Computed values

Calculations on the tetragonal polymorph of HfO2 (P42/nmc) with 3.12% of its cation sites taken by Sr and 3.12% by Mo (fully relaxed, single Hf30SrMoO64 SQS) with DFT (PBEsol) (remark: the same calculation in r2SCAN+rVV10 missed its lab check; the tetragonal cell is distorted, and is tetragonal only on average; the cell is held, and may deform if free; linear only in small fields) yield a mean strain-clamped static permittivity, electronic plus ionic of 42.2, a minimum principal value of the static relative permittivity tensor at fixed strain of 20.7, an intermediate principal value of the clamped static dielectric tensor of 44.7 and a largest principal static ε_r at constant strain of 61.1.
With hybrid DFT (HSE06), we obtain for the Cl_O-Mg_Zr complex in monoclinic zirconia (charge 0, spin 1/2, on the O site with 3 Zr at a mean 2.09 Å, about C1 symmetry, nucleus: Zr with 6 O at 2.05 to 2.25 Å and 1 Cl at 2.67 Å, 5.1 Å from the atom with the most spin) (remark: this charge is never the stable one) a C_Q(⁹¹Zr) of -44.9 MHz, an EFG asymmetry parameter η of 0.35, a Voronoi spin population of the atom of 0.009 electrons, a local s-channel spin population (PAW-sphere projection) of 0.001 electrons, an integrated p spin density inside the atomic PAW sphere of 0.001 electrons and a d-orbital spin population in the atom's PAW sphere of 0.003 electrons.
With transition-state theory on r2SCAN+rVV10, we obtain for the reaction Na-O + NH3 → Na-NH2 + H-O of one molecule with one Na-O bond in amorphous Na2Si2O5 (at one 2.2 Å bond picked for a low transition state and for a low product, with the attacked Na bonded to 3 O, and the leaving O to 1 Si and 2 Na at angles of 87° and 145° to the bond) (remark: not checked against measurements; a learned potential made the glass; other bonds change too; no tunnelling or back reaction) a log10 of the attempt frequency in s⁻¹ at 25 °C, including the zero-point energy factor of 14.1, a log10 of the attempt frequency in s⁻¹ at 400 °C, including the zero-point energy factor of 13.7 and a log10 of the attempt frequency in s⁻¹ at 900 °C, including the zero-point energy factor of 13.6.
Calculations on [Ce(C2O4)3(H2O)2]3− in water (dodecahedral, doublet, ligand bound by 6 carboxyl O; ligand, in any protonation state: oxalate) with B3LYP-D4/C-PCM with 12 explicit outer waters yield a d_av(Ce–O_carboxyl) of 2.510 Å, an average Ce–OH₂ bond length of 2.620 Å, a hydrogen-bond number N_HB (donor: solute, acceptor: outer waters) of 4 and a number of hydrogen bonds donated to the solute by outer-shell water molecules of 12.
With r2SCAN+rVV10, we obtain for iPrOH adsorbed on Si(100)-(2×1), with one F on each dimer atom (coverage 0.85 per nm², intact) a net Bader charge of the adsorbate of 0.06 e and a ΔE_vac on adsorption of -0.82 eV.
With DFT (PBEsol), we obtain for the band of the O-H stretch of hydrogen-bonded OH bonded to two Al (the higher in wavenumber of 2 such; one mode per cell) at the reacting site before the step O-H* + O-Hf(OH)3* → (O)2Hf(OH)2* + H2O (earlier: HfCl4 binds at O-H and loses Cl as HCl, then H2O replaces the grafted group's Cl with OH, releasing HCl (three times)) on surface-hydroxylated α-Al2O3(0001) with bridge-bonded OH at an areal density of 15.3 nm⁻² (simulation cell of 1.4 nm²) (remark: not checked against measurements) an I_IR per cell (E ⊥ surface) of 140 km/mol.
Calculations on the Mg_Si-Si_C complex in 4H-silicon carbide (on the hexagonal site of Si and the quasi-cubic site of C, magnetic moment 2 μB at charge +2 and 1 μB at charge +1, metastable configuration at charge +2) with HISS (remark: it has rearranged away from the named sites; one charge is never the lowest (negative U); such barriers missed their lab check, and real ones can be far lower) yield a nonradiative electron capture barrier in the Marcus approximation, charge state +2 before capture of 1.05 eV, an E_b,p (classical, CC diagram, q = +1 before capture) of 0.11 eV and a ΔE_b for h⁺ capture (Marcus), initial charge state +1 of 0.03 eV.
Calculations on the reaction Rh(CH2CHCHCH2)(Cp)* + O* → Rh(CH2CHCCH2)(Cp)* + OH* on Rh(211) precovered with 7.9 O per nm² (A = 1.78 nm²) with r2SCAN+rVV10//rev-vdW-DF2 (remark: the same calculation in rev-vdW-DF2 missed its lab check on clean surfaces' barriers; the layer rearranges into a higher form than its reference, and a lower one may exist; the barrier may be too high, as the path starts above the reactants' lowest state; the slab's lower magnetic state isn't used) yield an activation barrier from reactants adsorbed at infinite separation of 1.59 eV.
With DFT (r2SCAN), we obtain for Pd on Al's site in InAlP2 [P-4m2] a Bader charge of the Pd atom in charge state -2 of -0.09 e.
Calculations on an O atom (of a hydroxyl; neighbours Ga at 1.93 Å (which has 5 O), In at 2.21 Å (6 O), Ga at 2.34 Å (5 O); H at 0.983 Å; 0.98 Å from the defect) at interstitial H (charge +1; as a hydroxyl; nearest metals Ga at 2.4 Å, In at 2.6 Å, Ga at 2.8 Å, Ga at 2.9 Å and In at 3.0 Å) in amorphous In-Ga-O with In:Ga = 2:1 with HSE06 ΔSCF on r2SCAN geometries (remark: a learned potential made the glass; without the cell's charged background, about 0.2 eV higher per unit of positive charge) yield an O 1s chemical shift in binding energy, referenced to the average of all O sites in the defect-free film of 1.46 eV.
With DD-RSH-CAM, we obtain for Na on Si's site in Si2CN4 [Aea2] a ZPL of the conduction-band-to-defect transition (initial charge state -2) of 3.84 eV, a Franck-Condon shift d_FC for capture of an electron by a center of charge -2 of 1.22 eV, a mean energy of the phonons coupled to electron capture by a center of charge -2 of 106 meV, a lower-bound Huang-Rhys factor for capture of an electron by the defect with charge -2 of 11.5, a classical ΔE_b for nonradiative electron capture at charge -2 of 1.40 eV and an E_em (radiative e⁻ capture, initial charge -2) of 2.62 eV.
Calculations on the gas-phase ion-pair formation e⁻ + SeMe(NiPr2) → Se(NiPr2)⁺ + CH3⁻ + e⁻ with ωB97M-V//ωB97X-D3(BJ) (remark: not checked against measurements) yield a thermodynamic threshold energy at 0 K of 9.43 eV.
With hybrid DFT (HSE06), we obtain for the Y_Al-V_N complex in w-aluminum nitride (charge +2, spin 1/2, about Cs symmetry, nucleus: N with 4 Al at 1.82 to 1.91 Å, 1.82 Å from the atom with the most spin, mean of 2 alike) a smallest-magnitude principal value of the ¹⁴N hyperfine tensor of 3.70 MHz, a ¹⁴N A-tensor eigenvalue of intermediate magnitude of 3.74 MHz, a ¹⁴N hyperfine A-tensor eigenvalue with the largest absolute value of 8.38 MHz and a core spin-polarisation contribution to the ¹⁴N Fermi contact term of -1.37 MHz.
Calculations on SiH2I2* → SiHI2* + H* on the Si/Ti-terminated C54-TiSi2(131) surface (lattice parameters a < b < c) with optB88-vdW//rev-vdW-DF2 (remark: the same calculation in rev-vdW-DF2 missed its lab check; an adsorbate has partly split; it probably has a faster way to split) yield an energy barrier for the surface reaction from the adsorbed initial state of 0.40 eV.
With rev-vdW-DF2, we obtain for a substitutional H impurity at a lattice site 0.7 Å beneath the (10-10) surface of Ru (H displaced to one side of the vacant site, energy includes forming the vacancy) (remark: this method missed its lab check on pure metals) an energy to substitute H for Ru, with H from ½ H2(g) and Ru returned to Ru(s) of 1.15 eV and a segregation energy ΔE_seg referenced to a like site 4.6 Å beneath the surface (negative values favour this site) of -1.41 eV.
Calculations on an ordered monolayer of the alkyne C6H10 (R-C≡CH → RCC* + ½ H2, R = butyl) on clean Ta(110) single-crystal surface with optB88-vdW on rev-vdW-DF2 geometries (remark: this kind of calculation missed its lab check) yield a SAM packing density with the lowest energy per adsorbate (3.72 vs 4.35 vs 5.21) of 4.35 molecules/nm².